TiVSi₄ (space group F222, no. 22) | PET-OMat-S (machine-learned potential) | bulk elastic modulus: 157 GPa
SbPO₅ (space group C2/c, no. 15) | SevenNet-l3i5 (machine-learned potential) | heat of formation: -1.76 eV per atom